Calculated properties

Calculations on 4H-SiC (P63mc) (started as P63mc) with GFN1-xTB (tight binding) yield a ΔE (vs. P3m1 phase) of -658.3 meV atom⁻¹.